Simulation summary

According to SevenNet-0 (machine-learned potential), SrMgNiPdSi$_2$ (P2/c) (2/2 SL) has a compression modulus of 78 GPa.